Simulation summary

## triclinic RbMgAsBrCl₅ (space group P1)
DFT (PBEsol) results
static dielectric constant: 10

## cubic As₄SiS₈ (space group F4̄3m), at a pressure of 2 GPa
DFT (PBEsol) results
static dielectric constant: 23

## trigonal ZnTiTeO₆ (space group P312)
DFT (PBEsol) results
static dielectric constant: 25

## triclinic Mg₂Zn₃CdO₆ (space group P1)
r2SCAN meta-GGA results
static dielectric constant: 8